Computed values

Calculations on gaseous [WMe5]2 with ωB97M(2)//PBE0-D3(BJ) yield an energy of the triplet relative to the singlet of 80.7 kJ/mol.
Calculations on polar orthorhombic (Pca21) HfO2 with Ti on 6.25% of the cation sites ((001) film at -1% biaxial strain, one quasi-random Hf30Ti2O64 cell, single domain, axis 1 the long one and 3 along the polarization as counted from fluorite) with r²SCAN+rVV10 yield a clamped-ion piezoelectric constant e33 of 0.66 C/m², an internal-strain part of the piezoelectric constant e33 of -1.80 C/m² and a clamped-ion elastic constant C33 of 463 GPa.
Calculations on lead replacing aluminum (PbAl) in wurtzite aluminium nitride (P6₃mc) (q = +1) with DFT (r2SCAN) yield an on-site force constant of Pb (softest direction) of 22.7 eV/Å², an on-site force constant of Pb (intermediate direction) of 24.9 eV/Å² and an on-site force constant of Pb (stiffest direction) of 24.9 eV/Å².
With r²SCAN+rVV10, we obtain for a surface Ta atom (bonded to 5 N, and to O of the adsorbate; 0.7 Å below the adsorbate-free surface's top heavy atom) beside intact adsorbed H2O on bare, distorted (100) surface of cubic TaN (coverage = 0.65/nm2) (remark: the thin slab distorts; the surface is metastable, as it has a lower form; at best metastable, as a reacted form is lower) a shortest bond length Ta-N of 2.21 Å, a longest bond length Ta-N of 2.29 Å and a bond length Ta-O (to the adsorbate) of 2.26 Å.
With HISS, we obtain for interstitial H near the a-Al₂O₃/a-InGaZn₄O₇ interface (site in a-InGaZn₄O₇ at 1.7 Å from interface no. 2, bound to 1 O in the +1 state and to 2 Zn in the -1 state) (remark: one site in one model; one charge is only metastable; the glass itself may hold the carrier; its depth differs with its charge; the same calculation in HSE06 missed its lab check) a transition level above valence band of amorphous InGaZn4O7 (+1/-1) of 4.00 eV.
With RPBE//rev-vdW-DF2, we obtain for the reaction Al(CH3CH(CH2)CH3)* → Al* + CH3CH(CH2)CH3* on Al-terminated Al3Ti(110) (remark: this method puts whole depositions too far uphill) a reaction energy (each species adsorbed separately) of 0.52 eV.
With r²SCAN+rVV10//rev-vdW-DF2, we obtain for the reaction SiN(CH3)2* → N(CH3)2* + Si* on Si-terminated C49-TiSi2(021) (axes a < c < b) (remark: not checked against measurements) a reaction energy (each species adsorbed separately) of -0.13 eV.
With PBEsol ΔSCF on r²SCAN+rVV10 geometries, we obtain for a C atom (bonded to 2 H, C and Si) of intact adsorbed Si(nPr)(OMe)3 on amorphous SiO₂ after drying, with 1.4 free OH/nm² and exposed, strained Si centers (coverage = 0.69/nm2) (remark: its lab check passed, but had no case like this; one small patch, and a learned potential made the glass; the surface is metastable, as it has a lower form) a core-level C 1s binding energy (from the vacuum level of the adsorbate-free surface, calibrated to one measured line) of 290.76 eV.
Calculations on an O atom (bonded to 2 In, 1 Ga and 1 Zn; 2.41 Å from the defect) at an O vacancy (charge +2; the missing O was bonded to 1 In, 1 Ga and 1 Zn; nearest metals Ga at 2.1 Å, Zn at 2.1 Å, In at 2.3 Å, In at 3.7 Å and In at 3.8 Å) in amorphous 2:1:1 indium-gallium-zinc oxide with DFT (r2SCAN) (remark: not checked against measurements; a learned potential made the glass; without the cell's charged background, about 0.2 eV higher per unit of positive charge; with the core hole its sign may differ) yield an initial-state O 1s binding-energy shift (relative to its element's mean in the defect-free film) of 0.41 eV and an initial-state O 1s binding-energy shift (relative to the same atom without the defect) of 0.87 eV.
Calculations on an undercoordinated Si atom (two bonds to O, one to Si, one dangling) near the boundary between SiO₂ and the (110) surface of Si₀.₇₅Ge₀.₂₅ strained to a Si substrate (1.4 Å into the amorphous SiO2 from interface 1, total charge +1, reaction: Si-H + H on an anion → bare Si + H2) with HISS (remark: one path at one site in one model; the same calculation in HSE06 missed its lab check) yield a forward barrier of 0.56 eV, a reverse barrier of 0.41 eV and a reaction energy (final less initial state) of 0.15 eV.
Calculations on an N atom (bonded to 3 F, and to Hf of the surface) of intact adsorbed NF3 on amorphous HfO₂ with 6.7 OH groups/nm² (coverage = 0.84/nm2) with r²SCAN+rVV10 (remark: one small patch, and a learned potential made the glass) yield a shortest bond length N-F of 1.37 Å, a longest bond length N-F of 1.38 Å, a bond length N-Hf (to the surface) of 2.74 Å and a height above the adsorbate-free surface's top heavy atom of -1.2 Å.
Calculations on hexagonal wurtzite Al₀.₆₇Sc₀.₃₃N having Be on 12.5% of its cation sites and compensating vacancies on 4.17% of its N sites (fully relaxed, single Al₂₆Sc₁₆Be₆N₄₆ SQS, single domain) with hybrid DFT (HSE06) (remark: not checked against measurements) yield a piezoelectric constant e33 of 2.83 C/m², a piezoelectric constant e31 of -0.53 C/m², a piezoelectric constant e15 of -0.15 C/m² and a piezoelectric constant e31,f of a clamped film of -2.49 C/m².
With rev-vdW-DF2, we obtain for *SiClI₂ → *SiI₂ + *Cl on the Co/Si-terminated CoSi(100) facet (remark: this method missed its lab check) an activation barrier from the adsorbed reactant of 0.37 eV.
With r²SCAN+rVV10, we obtain for polar Pca2₁ Hf₀.₅Zr₀.₅O₂ containing Ba on 3.12% of cation sites together with compensating O-site vacancies on 1.56% of O sites ((001) thin film under +2% biaxial strain, one quasirandom Zr₁₆Hf₁₅BaO₆₃ supercell) a mean Bader charge of Ba of 1.54 e, a mean Bader charge of Hf of 2.73 e, a mean Bader charge of Zr of 2.69 e and a mean Bader charge of O of -1.36 e.
Calculations on nitrogen replacing silicon (NSi) in zinc-blende Si₀.₅Ge₀.₅ (an ordered alloy, charge +1, Td symmetry, local vibrational mode: the only one, 3-fold degenerate) with HSE06 at r²SCAN's lattice yield a harmonic wavenumber (64-site cell, one k-point) of 433 cm-1.
With r²SCAN+rVV10//rev-vdW-DF2, we obtain for H₂* dissociation to 2 H* on Ir(111) pre-covered with 6.8 I atoms/nm² (lateral cell area: 1.03 nm²) (remark: the same calculation in rev-vdW-DF2 missed its lab check on clean surfaces' barriers; an adsorbed state may be short-lived; getting through the layer probably has a higher barrier; no saddle was found on the path) an energy of the proposed path's top above the adsorbed reactant of 0.10 eV.
Calculations on an In atom (neighbours O at 2.07, 2.14, 2.18, 2.20, 2.32 and 2.52 Å; nearest metal Ga at 3.00 Å; 4.19 Å from the defect) at an O vacancy (charge +1; the missing O was bonded to 1 In and 3 Ga; nearest metals In at 2.0 Å, Ga at 2.1 Å, Ga at 2.2 Å, Ga at 2.4 Å and Ga at 3.1 Å) in amorphous In-Ga-O with In:Ga = 1:2 with HSE06 on r²SCAN geometries (remark: a learned potential made the glass; this form is never the stable one in HSE06) yield a net s spin on the atom (in its PAW sphere) of 0.003 electrons, a net p spin on the atom (in its PAW sphere) of 0.002 electrons and a net d spin on the atom (in its PAW sphere) of 0.001 electrons.
With r²SCAN-D4//ωB97X-D3(BJ), we obtain for the gas-phase dissociative ionization e⁻ + InMe(dmae) → In(dmae)⁺ + CH3 + 2 e⁻ (dmae: 2-dimethylaminoethoxo) (remark: not checked against measurements) a thermochemical threshold energy at 0 K of 8.12 eV.
Calculations on F_1 on monolayer MoS₂ with DFT-PBEsol (remark: not checked against measurements) yield an adsorption energy from the free atom (negative if bound) of -1.902 eV.
Calculations on the reaction NH3(g) → N(surface) + 3/2 H2(g) on bare Ru(0001) following nitrogen adsorption, 5.3 × 10¹⁴ cm⁻² N added (A = 0.76 nm² per surface cell) with RPBE//r²SCAN+rVV10 (remark: r2SCAN+rVV10 missed its lab check) yield a mean reaction energy (from zero up to this coverage) of 0.35 eV.
With DD-RSH-CAM, we obtain for Mo on Zn's site in wurtzite ZnO (P63mc) a zero phonon line (electron capture at charge +3) of 2.01 eV, a relaxation energy (electron capture at charge +3) of 1.01 eV, a mean phonon energy (electron capture at charge +3) of 88 meV, a classical barrier to nonradiative capture (electron capture at charge +3) of 0.24 eV, an emission peak if radiative (electron capture at charge +3) of 0.99 eV and an emission width at 300 K (electron capture at charge +3) of 0.73 eV.
Calculations on the third transition state in the aqueous cleavage of the Si-O bond of Si(OSiH3)2(NH2)-OSiH3 (a cluster model of silicon oxynitride) by H3PO4 (3 further explicit waters, etchant at 1 mol/L, associative path; at this point: 3 H transfers) with B3LYP-D4/C-PCM yield a Si-O distance (bond to the leaving group) of 1.714 Å and a magnitude of the imaginary frequency of 491 cm-1.
Calculations on a neutral Na atom interacting with a neutral Lu atom in vacuum (lowest state found, V(r)/(Z_1Z_2e²/4πε_0r)) with scalar-relativistic r²SCAN (remark: not checked against measurements) yield a screening function (0.25 Å apart) of 0.166, a screening function (0.3 Å apart) of 0.128, a screening function (0.35 Å apart) of 0.0987, a screening function (0.4 Å apart) of 0.0776, a screening function (0.45 Å apart) of 0.0622 and a screening function (0.5 Å apart) of 0.0503.
Calculations on o-ScRuSi with RPBE + Boltzmann transport (remark: the same calculation in r2SCAN missed its lab check; the mean free path is too short for Boltzmann transport to be reliable) yield an electron mean free path at 295 K, as ρλ over the phonon-limited resistivity (along a) of 1.78 nm, an electron mean free path at 295 K, as ρλ over the phonon-limited resistivity (along b) of 2.05 nm, an electron mean free path at 295 K, as ρλ over the phonon-limited resistivity (along c) of 1.79 nm, a current-weighted electron mean free path at 295 K (along a) of 2.03 nm, a current-weighted electron mean free path at 295 K (along b) of 2.28 nm and a current-weighted electron mean free path at 295 K (along c) of 2.00 nm.